Simulation summary

thermal (plasma-free) ALD of Ru on Ru(0001), Ru<sub>3</sub>(CO)<sub>12</sub> + O<sub>2</sub> chemistry, doses: 10 Pa for 2 s then 100 Pa for 10 s, with 5 s purges
functional: a mean-field microkinetic model on optB88-vdW//rev-vdW-DF2 (worse than guessing on published processes)
remark: this model missed its lab check; the model has no sink for the precursor's carbon, so any that stays limits growth; unlimited, CVD-like growth from an endless supply of gas, with solid C favoured
net areal density of Ru atoms added per cycle at 300 °C: 250000 atoms/nm²
net areal density of Ru atoms added per cycle at 400 °C: 140000 atoms/nm²

multilayer WSe<sub>2</sub> (layers: 5, stacking: AbA BcB AbA CaC AbA), anion positions in capital letters, lowest atomic plane first
functional: HSE06 on r²SCAN+rVV10 geometries
remark: not checked against measurements
conduction band edge at a fraction 0.56 of the path from Γ to K with respect to the vacuum level above the slab: -3.598 eV
layer-resolved CBM weight (layer 1, numbered bottom to top): 5 %
layer-resolved CBM weight (layer 2, numbered bottom to top): 14 %
layer-resolved CBM weight (layer 3, numbered bottom to top): 31 %
layer-resolved CBM weight (layer 4, numbered bottom to top): 37 %
layer-resolved CBM weight (layer 5, numbered bottom to top): 13 %

rhombohedral LiNbO<sub>3</sub> [R3c, no. 161], Ge<sub>Nb</sub>
functional: r²SCAN with HSE06 band edges
remark: such peaks were too low in GaN; this method missed its lab check on levels
luminescence band maximum for radiative capture of an electron by the defect with charge 0: 2.62 eV

aqueous cleavage of the Si-O bond of SiH2(SiH3)-OH (a cluster model of silicon) by HF with H3O⁺, with 3 extra water molecules treated explicitly, 1 mol L⁻¹ preassembled etchant, via an associative pathway
functional: r²SCAN-D4/SMD//B3LYP-D4
remark: this method missed its lab check; no saddle was found, so a constrained structure stands in for it
ΔG of TS2 vs. separated reactants (Si–O cleavage, 25 °C): 21.8 kJ mol⁻¹

zinc-blende SiC, B<sub>i</sub>, +1 charge state, 1 × 10²⁰ defects per cm³, at 300 K within the relaxation time approximation, excluding scattering by free carriers
functional: r²SCAN + T-matrix and Boltzmann transport
remark: this method missed its lab check on dopants that give free carriers; the defect's scattering is probably a little low; may not be converged in the phonon mesh
frequency below which phonons carry 50% of the heat: 3.4 THz
cutoff phonon mean free path for 50% accumulation of κ<sub>lat</sub>: 1200 nm

hydroxylated (-111) facet of monoclinic ZrO<sub>2</sub> holding 2.3 H<sub>2</sub>O molecules per nm² alongside 2.3 terminal and 2.3 bridging OH groups per nm², band of the O-H stretch of hydrogen-bonded OH bonded to two Zr (3 modes per cell), cell area 1.3 nm²
functional: DFT-PBEsol
bond length averaged over the stretching bonds: 0.996 Å

molybdenite (MoS<sub>2</sub>) [P6<sub>3</sub>/mmc, no. 194], Pd<sub>Mo</sub>
functional: DFT-HSE06
remark: a less sure level; a lower state may be missing
emission FWHM at 300 K for electron capture in charge state 0: 0.21 eV

gaseous Co(SiH3), name: (silyl)cobalt
functional: ωB97M-V without VV10//ωB97X-D3(BJ)
remark: not checked against measurements
isotropic static electronic polarizability: 10.9 Å^3

rock-salt phase of AlN containing 8.33 at.% Hf (cation basis) and 8.33 at.% C (anion basis), stress-free, Al<sub>44</sub>Hf<sub>4</sub>C<sub>4</sub>N<sub>44</sub> SQS supercell, one configuration
functional: r²SCAN+rVV10
remark: this method missed its lab check
energy relative to the wurtzite-type (B4) structure: 297.8 meV per formula unit

C interstitial at the asymmetric Σ27 (1 -4 1)/(-11 -4 5) grain boundary in bcc W (θ = 35.4°), site no. 2 of 77 in order of increasing energy from a machine-learning potential, 0.78 solutes per nm²
functional: r²SCAN + Landauer transport
remark: this method missed its lab check on pure metals' clean boundaries
solute contribution to the specific grain boundary resistance: 0.139 fΩ m²
resistance–area product (RA): 1.59 fΩ m²
1 − T̄ for electrons incident from the (1 -4 1) grain (T̄ = mean transmission probability): 58.2 %
1 − T̄ for electrons incident from the (-11 -4 5) grain (T̄ = mean transmission probability): 57.2 %
ballistic Landauer conductance per unit area: 0.3625 ×10¹⁵ S/m²

a-InGaZnO (In:Ga:Zn = 1:4:1), O atom (neighbours Ga at 1.85 Å (which has 4 O), Zn at 1.89 Å (4 O), In at 2.05 Å (5 O); 3.82 Å from the defect) at an O vacancy (charge +2; the missing O was bonded to 1 In and 2 Ga; nearest metals Ga at 1.7 Å, Ga at 2.1 Å, In at 2.8 Å, Zn at 3.0 Å and Ga at 3.4 Å)
functional: DFT-r2SCAN
remark: not checked against measurements; a learned potential made the glass; without the cell's charged background, about 0.2 eV higher per unit of positive charge; with the core hole its sign may differ
ΔE<sub>B</sub>(O 1s, initial state) with respect to the pristine-film O average: -0.64 eV
initial-state O 1s core-level binding energy shift relative to the same atom in the defect-free structure: -0.99 eV

Rh(111) with 6.0 Cl per nm² on its terrace, etch step *RhCl2 + *Cl → RhCl3(g) (the Rh is an adatom, and takes Cl from the terrace), 0.99 nm² cell
functional: rev-vdW-DF2//r²SCAN+rVV10
remark: not checked against measurements; another form of the site takes a further ligand with no barrier; its electronic state is in doubt; r2SCAN+rVV10's magnetism here may be an artefact; the open-shell product is less sure
energy of reaction with the products at infinite separation: 3.55 eV

Sr<sub>2</sub>Cu<sub>2</sub>O<sub>5</sub> [Pbam, no. 55], at the r2SCAN equilibrium geometry, lattice constants ordered c < a < b
functional: r²SCAN + SOC + Boltzmann transport with a constant relaxation time
remark: the same calculation in r2SCAN missed its lab check on Hall coefficients for a constant mean free path; it has a gap, or nearly one, in some functional, so may be no metal; the mean Hall coefficient's sign depends on the scattering that is assumed; so anisotropic that a polycrystal's value can lie far from the mean
ordinary Hall effect (OHE) coefficient in a weak a-axis magnetic field at 295 K (negative for electrons): -35.8 ×10⁻¹⁰ m³/C
ordinary low-field Hall coefficient R<sub>H</sub> for B ∥ b at 295 K (negative for electrons): -20.4 ×10⁻¹⁰ m³/C
low-field ordinary R<sub>H</sub> (295 K, H ∥ c): 34.1 ×10⁻¹⁰ m³/C
direction-averaged initial slope dρ_H/dB of the ordinary Hall resistivity at 295 K (negative if electron-like): -7.36 ×10⁻¹⁰ m³/C

alpha-quartz SiO<sub>2</sub>, Ga<sub>Si</sub>-C<sub>Si</sub> pair, charge -1, C1 symmetry, local vibrational mode: the highest of 5, mainly a stretch of O-C
functional: DFT-r2SCAN
remark: may lie within the host's longitudinal optical band
kinetic energy distribution (KED) fraction for the C atom in the defect: 0.35
fraction of the mode's kinetic energy on one O atom 1.33 Å from the defect C atom: 0.23
polar angle θ of the displacement relative to c (defect C): 40 °

amorphous ternary In-Si-O oxide, In:Si = 5:1 by atom count
functional: DFT-r2SCAN
remark: a learned potential made the glass; not checked against measurements
average electron effective mass: 0.248 m0
electronic dielectric constant ε<sub>∞</sub>: 4.03
density: 6.14 g/cm³

Ag replacing Si at the Σ11 (113)[1-10] STGB in fluorite-structure CoSi<sub>2</sub>, one impurity atom per 0.94 nm²
functional: DFT-PBEsol
remark: not checked against measurements
min E<sub>seg</sub> vs. substitutional solute in bulk CoSi<sub>2</sub> (E<sub>seg</sub> < 0: segregation favored): -1.36 eV

amorphous SiO<sub>2</sub> (OH/Si = 1/6, modeled as Si<sub>36</sub>O<sub>75</sub>H<sub>6</sub>), one N2 molecule, single-cell bottleneck in a ring containing 10 silicon and 10 oxygen atoms, center-to-nearest-atom distance 2.31 Å in the pristine glass, closest approach 2.62 Å between N and O
functional: r²SCAN+rVV10
remark: not checked against measurements; the glass is a bond-switching model; the top is approximate, as no saddle converged
permeation barrier (highest point on the lowest-barrier path through the glass, relative to the free gas): 0.38 eV
migration barrier from the lowest-energy site to the highest saddle point on the most favorable path through the glass: 0.68 eV
zero-point contribution to the permeation barrier: 0.04 eV

adsorbate-free Si<sub>0.25</sub>Ge<sub>0.75</sub>(001)-(2×1), reaction Si2H6(g) → Si2H5* + H* (dissociative adsorption) at the two atoms of one dimer (bare Si and bare Si), 2.51 nm² surface cell
functional: transition-state theory on HSE06-D3(BJ)//r²SCAN+rVV10
remark: r2SCAN+rVV10 missed its lab check on barriers; one random arrangement of the alloy
common logarithm of the barrier-crossing frequency per free site, in s⁻¹, from the gas at 1 Torr and 500 °C: 4.4
log10 of the surface reaction rate constant in s⁻¹, starting from the adsorbed state, at 300 °C: 10.8
log10 of the surface reaction rate constant in s⁻¹, starting from the adsorbed state, at 400 °C: 11.0
log10 of the surface reaction rate constant in s⁻¹, starting from the adsorbed state, at 500 °C: 11.2

a shorted capacitor of tetragonal (P4mm) PbTiO3 (001) between RuO2-ended SrRuO3(001) electrodes, 13 cation planes thick, ending in PbO, cubic perovskite SrRuO3 strained to fit the film, abrupt single-domain model
functional: TASK on r²SCAN+rVV10 geometries
remark: not checked against measurements; a band edge is near the Fermi level in r2SCAN+rVV10, so carriers may spill into the film
out-of-plane electric field E<sub>film</sub> (negative if opposed to the polarization P): -5.0 MV/cm

Sc substituting for Al at the Σ3 (112)[1-10] symmetric tilt grain boundary in L12 Al3Sc, boundary loaded with 0.61 solute atoms per nm²
functional: LAK + Landauer transport
remark: the same calculation in r2SCAN missed its lab check on pure metals' clean boundaries; may not be converged
solute contribution to the specific grain boundary resistance: 0.020 fΩ m²
resistance–area product (RA): 1.80 fΩ m²
average probability of electron reflection: 50.2 %
ballistic Landauer conductance per unit area: 0.2795 ×10¹⁵ S/m²

gaseous RuOBr, name: bromooxoruthenium
functional: binary-encounter-Bethe (BEB) theory on Hartree-Fock orbitals with an ωB97M-V threshold
remark: not checked against measurements; its ionization threshold is unsure; Hartree-Fock's electronic state may differ from DFT's; a ground state's spin is unsure
Maxwellian electron-impact ionization rate coefficient at T<sub>e</sub> = 2 eV: 2.8e-16 m³/s
Maxwellian electron-impact ionization rate coefficient at T<sub>e</sub> = 3 eV: 2.3e-15 m³/s
Maxwellian electron-impact ionization rate coefficient at T<sub>e</sub> = 5 eV: 1.4e-14 m³/s
Maxwellian electron-impact ionization rate coefficient at T<sub>e</sub> = 10 eV: 7.1e-14 m³/s

perovskite superlattice with SrTiO<sub>3</sub> and LaAlO<sub>3</sub> layered parallel to the (110) plane, 3 and 1 cation planes in turn, stress-free, space group Pmma, pseudocubic axes a ≤ b
functional: PBEsol on r²SCAN+rVV10 geometries
remark: this method missed its lab check
optical dielectric constant ε<sub>opt</sub> (E ∥ a): 5.79
optical dielectric constant along the b axis: 5.79
c-axis electronic dielectric constant: 5.82

Si–C bond cleavage in Si(CH<sub>2</sub>SiH<sub>3</sub>)F<sub>2</sub>-CH<sub>2</sub>SiH<sub>3</sub> (SiC or SiCO cluster model) via acid hydrolysis with H<sub>3</sub>O⁺ in water, explicit solvation by 3 extra waters, 1 molar etchant, direct channel, not via an adduct
functional: ωB97M-V/SMD//B3LYP-D4
remark: this method missed its lab check; probably too high, as the hydronium must stay beside the bond
ΔG of the reactant complex vs. separated reactants (25 °C): 36.9 kJ mol⁻¹
free energy of TS1 (H transfer) relative to isolated reactants at 25 °C: 189.7 kJ mol⁻¹
relative Gibbs energy of the intermediate (bond unbroken, 25 °C, separated reactants = 0): 185.7 kJ mol⁻¹
Gibbs energy of the second transition state relative to the separated reactants (Si-O forms, Si-C breaks and H transfer, 25 °C): 191.6 kJ/mol
G(product complex) − G(separated reactants) at 25 °C: -36.5 kJ mol⁻¹

Cl substituting for Co at the coincidence interface of B20 CoSi(001) with Ta-terminated WC-type TaN(0001), areal solute density 1/1.54 nm⁻², commensurate 8:21 surface cells, θ = 0°, ε(TaN) = -0.5%, -1.5%
functional: RPBE
remark: the same calculation in r2SCAN missed its lab check; an idealized interface, with no sites tried inside the TaN; the interface was relaxed in a higher electronic state; the host has moments that may be an artifact; the conductor would break within itself first
Rice-Wang strengthening energy per solute atom (positive = strengthening, negative = embrittling), solute remaining on the CoSi surface: -4.51 eV

gaseous MoHF, name: fluorohydridomolybdenum
functional: B2GP-PLYP-D3(BJ)//ωB97X-D3(BJ)
remark: not checked against measurements; spin-contaminated
VEA: 0.56 eV

V on Ru's site in amorphous Ru50Ta50, mean over sites
functional: DFT-r2SCAN
remark: not checked against measurements; a learned potential made the glass; only 2 sites gave a value
substitution energy relative to bulk V and bulk Ru: 0.16 eV

Ru2Al3 [I4/mmm], F trapped at a vacancy of Al, the lowest of the inequivalent Al sites, F next to 4 Al and 1 Ru, including the vacancy's formation, F taken from HF with release of H2, removed Al referred to the pure element
functional: DFT-r2SCAN
remark: not checked against measurements
E<sub>sol</sub> (no ZPE): 4.08 eV
zero-point-corrected energy of solution ΔE<sub>sol</sub>: 4.01 eV

a-InGaZnO (In:Ga:Zn = 1:3:2), Zn atom (with a share of the trapped electrons; neighbours O at 1.88, 2.01 and 2.14 Å; nearest metal Ga at 2.44 Å; 1.4 Å from the defect) at an O vacancy (charge 0; the missing O was bonded to 1 Ga and 3 Zn; nearest metals Zn at 1.4 Å, Ga at 1.6 Å, Zn at 2.0 Å, Zn at 2.0 Å and Ga at 3.1 Å)
functional: HSE06 on r²SCAN geometries
remark: such values missed their lab check; a learned potential made the glass
⁶⁷Zn quadrupole coupling C_Q (eQV_zz/h): 26.3 MHz
EFG tensor asymmetry: 0.70

Si, S<sub>Si</sub>, charge state +2
functional: DFT-r2SCAN
isotropic on-site force constant of S: 6.7 eV/Å²

glassy Al<sub>3</sub>O<sub>3</sub>N, reaction Al-N + H2O → Al-OH + H-N of one molecule with one Al-N bond, one 1.87 Å bond chosen for a low-energy saddle point, first shell 3 O + 1 N around the attacked Al and 4 Al around the leaving N, whose remaining bonds make angles of 87°, 116° and 129° with that bond
functional: transition-state theory on r²SCAN+rVV10
remark: not checked against measurements; a learned potential made the glass; other bonds change too; the search is unsure in glasses with a metal; rough, as the saddle's unstable mode wasn't resolved; the attacked bond doesn't fully break; no tunnelling or back reaction
log10(r/s⁻¹) for the per-bond rate r at 400 °C and an equilibrium gas pressure of 1 bar: 2.2
log10(r/s⁻¹) for the per-bond rate r at 900 °C and an equilibrium gas pressure of 1 bar: 3.3

the reaction Ta(NH)F3* → Ta(NH)F2* + F* on N-terminated ε-TaN(10-11)
functional: RPBE//rev-vdW-DF2
remark: an earlier saddle may be higher
transition-state energy relative to the adsorbed reactant: 0.62 eV

H_i in a-In-Ga-Zn-O (In:Ga:Zn = 3:2:1), structure 2, 174 atoms per cell, E<sub>F</sub> = E<sub>C</sub>, μ = ½E(H<sub>2</sub>)
functional: DD-PBE0
remark: a learned potential made the glass; not checked against measurements
formation energy at the most stable site in charge state +1: -0.74 eV
defect formation energy at the lowest-energy site (q = -1, only the hydride counted for q = -1): 0.31 eV